First-principles data

Task: estimate the PBEsol result for tetragonal W<sub>5</sub>Cu (space group No. 123).
Answer: formation energy per atom 0.20 eV per atom